Q: What does GGA-PBEsol give for Mg3Rh2Pt2Hg2H (I4/mmm)?
A: The mass per unit volume is 11.96 g/cm³, the formation energy with respect to competing phases is 111 meV per atom and the electronic DOS g(E_F) is 0.33 per eV per atom.

Q: What does r2SCAN+rVV10 give for K2TeOF4 (Cmcm, No. 63)?
A: The magnetic moment per atom is 0.0 μB per atom.